Task: estimate the r2SCAN result for AlLa4 (space group I4/m, tetragonal).
Answer: mean Bader charge (La) 0.37 e and mean Bader charge (Al) -1.47 e

Task: estimate the r²SCAN+U result for CsNa2NpI8 (space group P2/m).
Answer: mean Bader charge (Cs) 0.85 e, mean Bader charge (Na) 0.88 e, mean Bader charge (Np) 1.96 e and mean Bader charge (I) -0.57 e

Q: What does r²SCAN+rVV10 give for ordered Sr0.8Ca0.2Te (space group I4/mmm, tetragonal)?
A: The mean Bader charge (Sr) is 1.48 e, the mean Bader charge (Ca) is 1.51 e and the mean Bader charge (Te) is -1.48 e.

Q: What does r²SCAN+rVV10 give for BaZrP (space group P4/nmm)?
A: The mean Bader charge (Ba) is 0.97 e, the mean Bader charge (Zr) is 1.02 e and the mean Bader charge (P) is -1.99 e.

Q: What does r2SCAN give for Cr4CdMgSe8 (space group F-43m, cubic)?
A: The mean Bader charge (Mg) is 1.65 e, the mean Bader charge (Cd) is 0.81 e, the mean Bader charge (Cr) is 1.29 e and the mean Bader charge (Se) is -0.95 e.

Task: estimate the r2SCAN result for SnRh2Sb (space group P2_1/m, monoclinic).
Answer: mean Bader charge (Rh) -0.58 e, mean Bader charge (Sn) 0.64 e and mean Bader charge (Sb) 0.53 e

Q: What does r2SCAN give for V2TiSe4 (space group Fdd2, orthorhombic)?
A: The mean Bader charge (Ti) is 1.65 e, the mean Bader charge (V) is 1.27 e and the mean Bader charge (Se) is -1.05 e.

Q: What does r2SCAN give for Al9MnCa (space group P6_3/mmc, hexagonal)?
A: The mean Bader charge (Ca) is 1.39 e, the mean Bader charge (Mn) is -4.18 e and the mean Bader charge (Al) is 0.31 e.

Task: estimate the r²SCAN+U result for Tm2CuS2O14Te2 (space group P-1, triclinic).
Answer: mean Bader charge (Tm) 2.32 e, mean Bader charge (Cu) 1.27 e, mean Bader charge (Te) 2.43 e, mean Bader charge (S) 4.09 e and mean Bader charge (O) -1.35 e

Q: What does r²SCAN+rVV10 give for Bi7Sb (space group Cm)?
A: The mean Bader charge (Bi) is 0.03 e and the mean Bader charge (Sb) is -0.20 e.

Task: estimate the r2SCAN result for BiZn4Au5 (space group P4/mmm, tetragonal).
Answer: mean Bader charge (Au) -0.58 e, mean Bader charge (Zn) 0.64 e and mean Bader charge (Bi) 0.36 e

Q: What does r²SCAN+rVV10 give for C14H20N2O10 (space group P-1, triclinic)?
A: The mean Bader charge (C) is 0.64 e, the mean Bader charge (H) is 0.31 e, the mean Bader charge (O) is -1.25 e and the mean Bader charge (N) is -1.27 e.

Q: What does r2SCAN give for Dy3Se4O12F (space group P6_3mc, hexagonal)?
A: The mean Bader charge (Dy) is 2.32 e, the mean Bader charge (Se) is 2.09 e, the mean Bader charge (O) is -1.21 e and the mean Bader charge (F) is -0.82 e.

Task: estimate the r2SCAN result for VSrO3Cl (space group Pnma, orthorhombic).
Answer: mean Bader charge (Sr) 1.68 e, mean Bader charge (V) 2.28 e, mean Bader charge (O) -1.05 e and mean Bader charge (Cl) -0.79 e

Q: What does r2SCAN give for CuRhCa2 (space group Amm2, orthorhombic)?
A: The mean Bader charge (Ca) is 1.30 e, the mean Bader charge (Rh) is -1.66 e and the mean Bader charge (Cu) is -0.94 e.

Q: What does r2SCAN give for Ta2AcCsO7 (space group P4/mmm, tetragonal)?
A: The mean Bader charge (Cs) is 0.90 e, the mean Bader charge (Ac) is 2.31 e, the mean Bader charge (Ta) is 2.96 e and the mean Bader charge (O) is -1.30 e.

Q: What does r²SCAN+rVV10 give for Th2YCs3Te6 (space group C2/m, monoclinic)?
A: The mean Bader charge (Cs) is 0.73 e, the mean Bader charge (Y) is 1.79 e, the mean Bader charge (Th) is 1.91 e and the mean Bader charge (Te) is -1.30 e.

Q: What does r2SCAN give for Ni6CoCr2 (space group Fmmm, orthorhombic)?
A: The mean Bader charge (Cr) is 0.70 e, the mean Bader charge (Co) is -0.02 e and the mean Bader charge (Ni) is -0.23 e.

Q: What does r²SCAN+U give for SrFe2(PO4)2 (space group P21/c)?
A: The mean Bader charge (Sr) is 1.72 e, the mean Bader charge (Fe) is 1.51 e, the mean Bader charge (P) is 3.87 e and the mean Bader charge (O) is -1.56 e.

Task: estimate the r²SCAN+U+rVV10 result for MnH2P3O10·2H2O (space group P2/c, monoclinic).
Answer: mean Bader charge (Mn) 1.98 e, mean Bader charge (H) 0.66 e, mean Bader charge (P) 3.89 e and mean Bader charge (O) -1.47 e

Task: estimate the r²SCAN+rVV10 result for In5Se5Cl (space group P2_1/m, monoclinic).
Answer: mean Bader charge (In) 0.99 e, mean Bader charge (Se) -0.84 e and mean Bader charge (Cl) -0.73 e

Task: estimate the r2SCAN result for AlY4Se3 (space group Pm-3m, cubic).
Answer: mean Bader charge (Y) 1.62 e, mean Bader charge (Al) -1.69 e and mean Bader charge (Se) -1.59 e

Task: estimate the r2SCAN result for BaAg8Zn4 (space group I4/mmm).
Answer: mean Bader charge (Ba) 1.25 e, mean Bader charge (Ag) -0.22 e and mean Bader charge (Zn) 0.13 e

Task: estimate the r²SCAN+rVV10 result for Ti5Te8 (space group C2/m).
Answer: mean Bader charge (Ti) 1.42 e and mean Bader charge (Te) -0.88 e

Task: estimate the r2SCAN result for Mo3Zn2K2O12 (space group P2_1/c, monoclinic).
Answer: mean Bader charge (K) 0.90 e, mean Bader charge (Zn) 1.45 e, mean Bader charge (Mo) 2.72 e and mean Bader charge (O) -1.07 e

Q: What does r²SCAN+rVV10 give for PaY2Rb2Se6 (space group C2/m, monoclinic)?
A: The mean Bader charge (Rb) is 0.81 e, the mean Bader charge (Y) is 1.97 e, the mean Bader charge (Pa) is 2.12 e and the mean Bader charge (Se) is -1.28 e.

Q: What does r2SCAN give for Ni14GaP (space group P4/mmm)?
A: The mean Bader charge (Ni) is 0.00 e, the mean Bader charge (Ga) is 0.44 e and the mean Bader charge (P) is -0.39 e.

Task: estimate the r2SCAN result for GaZnMgY (space group F-43m, cubic).
Answer: mean Bader charge (Y) 1.44 e, mean Bader charge (Mg) 1.54 e, mean Bader charge (Zn) -1.26 e and mean Bader charge (Ga) -1.72 e

Q: What does r2SCAN give for NbCrSi4 (space group C2/m)?
A: The mean Bader charge (Nb) is 0.85 e, the mean Bader charge (Cr) is 0.43 e and the mean Bader charge (Si) is -0.32 e.

Q: What does r2SCAN give for PdRhV (space group Cmcm, orthorhombic)?
A: The mean Bader charge (V) is 1.17 e, the mean Bader charge (Rh) is -0.76 e and the mean Bader charge (Pd) is -0.42 e.

Task: estimate the r2SCAN result for Zr6AgTe2 (space group P-62m).
Answer: mean Bader charge (Zr) 0.91 e, mean Bader charge (Ag) -1.99 e and mean Bader charge (Te) -1.74 e

Task: estimate the r2SCAN result for Hf3CrSe6 (space group R-3, rhombohedral).
Answer: mean Bader charge (Cr) 1.04 e, mean Bader charge (Hf) 1.95 e and mean Bader charge (Se) -1.15 e